crystal & symmetry & theory & shear modulus [GPa] & Young's modulus [GPa] & Poisson ratio & density [g/cm³] & hydrostatic bulk modulus [GPa] & universal anisotropy index & experimental value \\
\hline
intermetallic Ti2TaIr & P4_2/mmc, No. 131 & r²SCAN & 81.6 & 216 & 0.32 & 12.1 & 204 & 0.52 & - \\
zinc aluminum sulfide Zn3Al9S16 & R3m, No. 160 & r²SCAN & 38.7 & 102 & 0.32 & 3.14 & 94.7 & 0.93 & - \\
intermetallic NiPt & I4_1/amd, No. 141 & r²SCAN & 76.6 & 207 & 0.35 & 16 & 233 & 0.84 & - \\
ZnSiF6 & P-31c & r²SCAN & 40.0 & 95.3 & 0.19 & 4.02 & 49.6 & 0.62 & - \\
Cu2InGaS4 & I-4 & r²SCAN & 32.3 & 85.2 & 0.32 & 4.59 & 79.1 & 0.90 & - \\
Na2Dy2B2TeO10 & P21/c & r²SCAN & 48.3 & 126 & 0.31 & 5.52 & 108 & 0.67 & - \\
Mn4(PO4)3 & Cc, No. 9 & r²SCAN+U & 34.2 & 92.5 & 0.35 & 3.72 & 101 & 0.49 & - \\
intermetallic Fe6CoPt & P4/mmm, No. 123 & r²SCAN & 93.8 & 243 & 0.30 & 10 & 199 & 0.48 & - \\
MgMnSe2 & P-4m2 & r²SCAN+rVV10 & 15.8 & 43.0 & 0.36 & 3.89 & 52.5 & 1.0 & - \\
CsC4O2N2H3S & C2/m, No. 12 & r²SCAN & 7.2 & 18.7 & 0.29 & 2.50 & 9.8 & 8.1 & - \\
Hf2RuB2 & P4/mbm & r²SCAN & 171 & 412 & 0.20 & 12.5 & 231 & 0.09 & - \\
fischesserite Ag3AuSe2 & - & r²SCAN & 13.2 & 36.8 & 0.39 & 8.92 & 56.9 & 0.27 & density = 9.05 g/cm³ (fischesserite, calculated from X-ray cell) \\